Cs2RhCl3I3 (space group R3m); PW91; net spin moment 0.10 μB per atom
cubic CrF6Hf (space group Fm-3m, #225); PBE; net spin moment 0.50 μB per atom
L12 Fe3Pd; PBE; net spin moment 2.13 μB per atom
calcite-type cobalt carbonate, moments aligned ferromagnetically; TPSS; net spin moment 0.60 μB per atom
perovskite gadolinium scandate, under uniaxial strain of +1.6% in the [010] direction; r2SCAN; net spin moment 1.40 μB per atom
tetragonal O6Pb2RuTi (space group I4/m, #87), under uniaxial strain of +1.6% in the [001] direction; HSE06; net spin moment 0.20 μB per atom
monoclinic Fe3La2Ru3Si4 (space group P2/m, #10); r2SCAN; net spin moment 0.44 μB per atom
orthorhombic As3Mn4Na4P (space group Pmm2, #25); PBEsol; net spin moment 0.52 μB per atom
MnSe (space group I-4m2), +2% biaxial strain in the (110) plane; LDA; net spin moment 0.00 μB per atom
orthorhombic La3O6V (space group Cmc2_1, #36); PBE+U; net spin moment 0.20 μB per atom
trigonal MoSSe3V (space group P3m1, #156), biaxial ε_∥ = +1%, (0001) plane; r2SCAN+rVV10; net spin moment 0.16 μB per atom
orthorhombic Ca3Mn2O7 (space group Cmcm, #63); PBE; net spin moment 0.50 μB per atom
MnCoSb4 (space group P2/m), -1% uniaxial strain along [100]; PBEsol; net spin moment 0.32 μB per atom
FeBiCl (space group Pmn21); LDA; net spin moment 0.89 μB per atom
CoCu2 (space group I4/mmm), +2% biaxial strain in the (110) plane, other dimensions held; vdW-DF-cx; net spin moment 0.53 μB per atom
MgMnGe2N4 (space group Cm); PBE (remark: not the ground state); net spin moment 0.62 μB per atom
tetragonal AgCoGe2La (space group I-4m2, #119), at the lattice parameters of LaCuCoGe2; RPBE; net spin moment 0.25 μB per atom
GeCrO3 (space group P-1); PBE+U; net spin moment 0.00 μB per atom
rhombohedral CoMn3O4 (space group R-3m, #166); PBE; net spin moment 1.97 μB per atom
orthorhombic Fe2MnNi7Pd2 (space group Pmm2, #25), [010] axis strained by +1.6%, remaining dimensions unchanged; TPSS; net spin moment 1.25 μB per atom
cubic NdO6PbTaZn (space group F-43m, #216); PBE; net spin moment 0.30 μB per atom
MgCr4O7 (space group C2/c); PBE+U; net spin moment 1.00 μB per atom
spinel nickel indium sulfide; PBE; net spin moment 0.22 μB per atom
cubic Ni (nickel) (space group Fm-3m, #225); revPBE; net spin moment 0.63 μB per atom; vs experiment: saturation moment per atom 0.6 μB (bulk)
orthorhombic CrMnO4 (space group Cmmm, #65), under uniaxial strain of -2.25% in the [100] direction; HSE06; net spin moment 0.17 μB per atom; vs experiment: unstrained Mn0.5Cr0.5O2 (alloy, orthorhombically distorted rutile, CaCl2 type, Pnnm): saturation moment per atom 0.107 μB
orthorhombic Ga2MnTi (space group Cmmm, #65), biaxial ε_∥ = +1.5%, (001) plane; LDA; net spin moment 0.53 μB per atom
tetragonal Ce2Sb (space group I4/mmm, #139); LDA; net spin moment 0.41 μB per atom
Fe6CoPt (space group Amm2); PW91; net spin moment 2.26 μB per atom
orthorhombic CoMnNi2 (space group Pmmm, #47), [010] axis strained by +1.5%, remaining dimensions unchanged; PBE; net spin moment 1.55 μB per atom
cubic AlCu2Mo (space group F-43m, #216), at the lattice parameters of NiCu2Al; PBEsol (remark: doubtful); net spin moment 0.14 μB per atom
BaNbMnAs2 (space group I-4m2); MS2; net spin moment 0.42 μB per atom
rhombohedral Bi2FeO6Ru (space group R3, #146), biaxial ε_∥ = +2%, (0001) plane; PBEsol; net spin moment 0.38 μB per atom